| Formula | Space group | System | Functional | Median energy of the optical transitions [eV] |
|---|---|---|---|---|
| K₂PdH₃Cl | Amm2 | - | r2SCAN | 6.943 |
| Na₂TeF₆ | P3̄1m | P3̄1m chemical order, 33% hetero-pairs | HSE06 | 7.293 |
| hexagonal barium difluoride | - | - | HSE06+BSE | 11.71 |
| Ga4TiO8 | C2/m | - | PBEsol | 7.579 |